V_O+2H complex in a-InGaO (In:Ga = 1:1), averaged over sites / HSE06 (relaxed in HSE06) + transition-state theory with r2SCAN prefactors (remark: a learned potential made the glass; not checked against measurements; leaves out hops that are too fast for the theory, which lowers the mean) / log10(k/s⁻¹) of the lowest-barrier metal-to-metal H hop at 100 °C, q = 0 -3.1 / log10(k/s⁻¹) of the lowest-barrier metal-to-metal H hop at 250 °C, q = 0 1.5 / log10(k/s⁻¹) of the lowest-barrier metal-to-metal H hop at 400 °C, q = 0 4.1
H at an O vacancy site in amorphous In Ta oxide with In and Ta in the atomic ratio 5:1, averaged over sites / r2SCAN + transition-state theory (remark: a learned potential made the glass; not checked against measurements; in r2SCAN it would probably ionise first at some sites) / log₁₀ Γ (Γ in s⁻¹), minimum-barrier hop from metal-bonded H to hydroxyl, charge +1, T = 100 °C -2.2 / log₁₀ Γ (Γ in s⁻¹), minimum-barrier hop from metal-bonded H to hydroxyl, charge +1, T = 250 °C 2.2 / log₁₀ Γ (Γ in s⁻¹), minimum-barrier hop from metal-bonded H to hydroxyl, charge +1, T = 400 °C 4.7
amorphous indium gallium zinc oxide (In:Ga:Zn = 5:1:6 in atomic ratio) with interstitial fluorine, averaged over sites / HSE06 + transition-state theory with r2SCAN prefactors (remark: a learned potential made the glass; not checked against measurements; a lower hop is often missed; one hop doesn't show how mobile it is) / log₁₀ of the minimum-barrier F site-to-site hop rate (per s), charge -1, at 100 °C 0.6 / log₁₀ of the minimum-barrier F site-to-site hop rate (per s), charge -1, at 250 °C 4.2 / log₁₀ of the minimum-barrier F site-to-site hop rate (per s), charge -1, at 400 °C 6.1
amorphous indium gallium zinc oxide (In:Ga:Zn = 2:1:2 in atomic ratio) with interstitial oxygen, averaged over sites / HSE06 (relaxed in HSE06) + transition-state theory with r2SCAN prefactors (remark: a learned potential made the glass; not checked against measurements; it may sooner change its charge at most sites; a lower hop is often missed) / log10 of the O-O bond-switching rate per second to another O pair over the lowest barrier, charge 0, T = 100 °C -5.9 / log10 of the O-O bond-switching rate per second to another O pair over the lowest barrier, charge 0, T = 250 °C -0.5 / log10 of the O-O bond-switching rate per second to another O pair over the lowest barrier, charge 0, T = 400 °C 2.6